At the r²SCAN level, YInSi2O7 (space group C2) shows a mean distance from In to its 6 nearest neighbours of 2.178 Å and a mean distance from Y to its 6 nearest neighbours of 2.277 Å.
According to HSE06, InNbS₄ (space group P2/c) has a mean distance from In to its 6 nearest neighbours of 2.636 Å.
At the r²SCAN level, AlIn3PAs3 (space group Cm) shows a mean distance from In to its 6 nearest neighbours of 2.811 Å and a mean distance from Al to its 6 nearest neighbours of 2.657 Å.
According to HSE06, indium niobate (space group P2/c) has a mean distance from In to its 6 nearest neighbours of 2.171 Å.
According to r²SCAN, ordered InP₀.₂₅As₀.₇₅ (space group C2/m) has a mean distance from In to its 6 nearest neighbours of 2.820 Å.
According to r²SCAN, GaIn3As4 (space group P2/m) has a mean distance from In to its 6 nearest neighbours of 2.845 Å.
At the PBEsol level, OsInO4 (space group P21/c) shows a mean distance from In to its 6 nearest neighbours of 2.171 Å.
According to r²SCAN, Ag3InGa2O6 (space group C2/m) has a mean distance from In to its 6 nearest neighbours of 2.166 Å and a mean distance from Ga to its 6 nearest neighbours of 2.009 Å.
According to r²SCAN, YInNb₂O₈ (space group P2) has a mean distance from In to its 6 nearest neighbours of 2.195 Å and a mean distance from Y to its 6 nearest neighbours of 2.277 Å.
At the r²SCAN level, YInGe2O7 (space group C2) shows a mean distance from In to its 6 nearest neighbours of 2.171 Å and a mean distance from Y to its 6 nearest neighbours of 2.286 Å.
According to r²SCAN, Ag₃In₂GaO₆ (space group C2/m) has a mean distance from In to its 6 nearest neighbours of 2.177 Å and a mean distance from Ga to its 6 nearest neighbours of 2.014 Å.
According to PBEsol, In₃Te₂S₂ (space group C2/m) has a mean distance from In to its 6 nearest neighbours of 2.839 Å.
According to r²SCAN, Al₃InPAs₃ (space group Cm) has a mean distance from In to its 6 nearest neighbours of 2.774 Å and a mean distance from Al to its 6 nearest neighbours of 2.629 Å.
At the r²SCAN level, Sc₃TlIn₂Te₆ (space group C2/m) shows a mean distance from In to its 6 nearest neighbours of 3.387 Å and a mean distance from Tl to its 6 nearest neighbours of 3.406 Å.